Calculated properties

r²SCAN+rVV10 predicts that In5GaAl2As8 in Amm2, No. 38 has a conduction-band effective mass of 0.05 m0.

BLYP gives a molybdenum-on-copper substitution in orthorhombic SrCuO2 (1 in every 8 substituted) (remark: doubtful: it includes the strain energy of another functional's geometry) an energy of substitution of -1.29 eV.

DFT (r2SCAN) predicts that an atomically thin sheet of NbOBr2 (niobium oxide dibromide) in P-1, No. 2 (1 layer thick) has an IP of 5.97 eV.

HLE16 gives a hydrogen-on-oxygen substitution (site 2 of 4) in YTiSi2O7 in C2, No. 5 (14.3% H doping) a M_tot per cell of 2 μB and a largest local spin magnetic moment μ_spin of 1.728 μB.

MS-B86bl gives Fe5Si in Cmmm, No. 65 a N(E) within ~0.4 eV of EF of 0.799 states/eV per atom, a spin polarisation near the Fermi level of 16.51 % and a largest local spin magnetic moment μ_spin of 2.250 μB.

DFT (PBEsol) predicts that the (001) surface plane of Mg2PdSn2 in I41/amd, No. 141 (14.7 Å thick film) has a surface energy σ of 0.79 J/m2.

WC gives the (010) surface of TiMo3 in Cmmm (9.0 Å film) (remark: doubtful: it includes the strain energy of another functional's geometry) a surface energy σ of 2.78 J/m2.

DFT (PBEsol) predicts that a neutral nickel vacancy in Pt4Ni in I4/m, No. 87 (supercell of 30 atoms) has an average nearest-neighbor outward relaxation at the defect site of -0.021 Å and a largest host-atom relaxation distance of 0.027 Å.